monoclinic (P21/c) HfO2 with Ca on 3.12% of the cation sites and W on 3.12% of the cation sites, stress-free, one quasi-random Hf30CaWO64 cell / HSE (remark: not checked against measurements) / mean optical dielectric constant: 4.30
C-doped tetragonal (P42/nmc) HfO2 with C on 1.56% of anion sites and charge-compensating O vacancies on 1.56% of O sites, Hf32CO62 cell at its equilibrium lattice parameters / r2SCAN+rVV10 (remark: not checked against measurements; the tetragonal cell is distorted, and is tetragonal only on average; the cell is held, and may deform if free; the atoms moved further after the cell was relaxed, which leaves some stress) / mean optical dielectric constant: 4.84
Ge-Ce co-doped m-Hf0.5Zr0.5O2 (P21/c), 6.25 cat% Ge and 6.25 cat% Ce, zero external stress, random alloy modelled by one Hf14Zr14Ge2Ce2O64 SQS / r2SCAN+rVV10 (remark: not checked against measurements) / mean optical dielectric constant: 4.81
monoclinic (P21/c) HfO2 with Ho on 6.25% of the cation sites and compensating vacancies on 1.56% of the O sites, stress-free, one quasi-random Hf30Ho2O63 cell / GGA-PBEsol (remark: not checked against measurements) / mean optical dielectric constant: 4.87
tetragonal (P42/nmc) ZrO2 with Sc on 12.5% of the cation sites and Mo on 6.25% of the cation sites, stress-free, one quasi-random Zr26Sc4Mo2O64 cell / r2SCAN+rVV10 (remark: not checked against measurements) / mean optical dielectric constant: 5.16
polar o-Hf0.5Zr0.5O2 with 6.25% of the cations replaced by Tb and 1.56% of the O sites left vacant as compensation, zero external stress, random alloy modelled by one Hf15Zr15Tb2O63 SQS / r²SCAN (remark: not checked against measurements) / mean optical dielectric constant: 4.81
polar o-Hf0.25Zr0.75O2 with 12.5% of the cations replaced by Sc and 3.12% of the O sites left vacant as compensation, zero external stress, random alloy modelled by one Zr21Hf7Sc4O62 SQS / LDA (remark: not checked against measurements; the polar phase is strongly distorted) / mean optical dielectric constant: 5.32
monoclinic (P21/c) HfO2 with Sr on 6.25% of the cation sites and Mo on 6.25% of the cation sites, stress-free, one quasi-random Hf28Sr2Mo2O64 cell / LDA (remark: not checked against measurements) / mean optical dielectric constant: 5.29
ZrO2 in the polar orthorhombic Pca2_1 structure with Se substituted on 3.12% of the anion sites, Zr32O62Se2 cell at its equilibrium lattice parameters / r²SCAN (remark: not checked against measurements) / mean optical dielectric constant: 5.36
tetragonal (P42/nmc) Hf0.5Zr0.5O2 with Mg on 3.12% of the cation sites and Ta on 6.25% of the cation sites, stress-free, one quasi-random Zr15Hf14Ta2MgO64 cell / HSE (remark: not checked against measurements; the tetragonal cell is distorted, and is tetragonal only on average) / mean optical dielectric constant: 4.57
tetragonal (P42/nmc) HfO2 with Ce on 12.5% of the cation sites, clamped to the polar phase's (001) plane at -2% biaxial strain, in its own lowest orientation, one quasi-random Hf28Ce4O64 cell / GGA-PBEsol (remark: not checked against measurements; the tetragonal cell is distorted, and is tetragonal only on average; the cell is held, and may deform if free) / mean optical dielectric constant: 5.48
tetragonal (P42/nmc) ZrO2 with Y on 6.25% of the cation sites and H on 3.12% of the anion sites, stress-free, one quasi-random Zr30Y2O62H2 cell / GGA-PBEsol (remark: not checked against measurements) / mean optical dielectric constant: 5.55
cation–anion codoped Pca2₁ HfO2 (V on 12.5% of cation sites, N on 6.25% of anion sites), zero external stress, random alloy modelled by one Hf28V4O60N4 SQS / GGA-PBEsol (remark: not checked against measurements) / mean optical dielectric constant: 5.58
sulfur-substituted monoclinic Hf0.5Zr0.5O2, space group P21/c, with S on 1.56% of anion sites, zero external stress, random alloy modelled by one Hf16Zr16O63S SQS / HSE (remark: not checked against measurements) / mean optical dielectric constant: 4.50
tetragonal (P42/nmc) Hf0.25Zr0.75O2 with La on 6.25% of the cation sites and compensating vacancies on 1.56% of the O sites, stress-free, one quasi-random Zr23Hf7La2O63 cell / r2SCAN+rVV10 (remark: not checked against measurements) / mean optical dielectric constant: 4.97
Ge-doped m-Hf0.75Zr0.25O2 (P21/c), 6.25 cat% Ge, zero external stress, random alloy modelled by one Hf23Zr7Ge2O64 SQS / LDA (remark: not checked against measurements) / mean optical dielectric constant: 5.04
tetragonal HfO2:Sr,W (P42/nmc, 6.25% Sr and 6.25% W relative to all cations), zero external stress, random alloy modelled by one Hf28Sr2W2O64 SQS / r2SCAN+rVV10 (remark: not checked against measurements; the tetragonal cell is distorted, and is tetragonal only on average) / mean optical dielectric constant: 4.77
polar orthorhombic (Pca21) Hf0.5Zr0.5O2 with Sr on 3.12% of the cation sites and W on 3.12% of the cation sites, zero external stress, random alloy modelled by one Hf15Zr15SrWO64 SQS / r2SCAN+rVV10 (remark: not checked against measurements) / mean optical dielectric constant: 4.93
monoclinic (P21/c) Hf0.5Zr0.5O2 with Se on 6.25% of the anion sites, stress-free, one quasi-random Hf16Zr16O60Se4 cell / r²SCAN (remark: not checked against measurements) / mean optical dielectric constant: 5.39
polar orthorhombic (Pca21) Hf0.5Zr0.5O2 with Y on 6.25% of the cation sites and W on 3.12% of the cation sites, stress-free, one quasi-random Zr15Hf14Y2WO64 cell / HSE (remark: not checked against measurements) / mean optical dielectric constant: 4.56
tetragonal ZrO2:La,W (P42/nmc, 12.5% La and 6.25% W relative to all cations), zero external stress, random alloy modelled by one Zr26La4W2O64 SQS / HSE (remark: not checked against measurements; the tetragonal cell is distorted, and is tetragonal only on average; the cell is held, and may deform if free) / mean optical dielectric constant: 4.65
polar orthorhombic (Pca21) ZrO2 with Sr on 3.12% of the cation sites and Nb on 6.25% of the cation sites, zero external stress, random alloy modelled by one Zr29Nb2SrO64 SQS / LDA (remark: not checked against measurements) / mean optical dielectric constant: 5.57
tetragonal HfO2:La,V (P42/nmc, 6.25% La and 6.25% V relative to all cations), zero external stress, random alloy modelled by one Hf28La2V2O64 SQS / GGA-PBEsol (remark: not checked against measurements; the tetragonal cell is distorted, and is tetragonal only on average; the cell is held, and may deform if free) / mean optical dielectric constant: 5.29
polar orthorhombic (Pca21) ZrO2 with Ca on 3.12% of the cation sites and W on 3.12% of the cation sites, zero external stress, random alloy modelled by one Zr30CaWO64 SQS / r2SCAN+rVV10 (remark: not checked against measurements) / mean optical dielectric constant: 5.08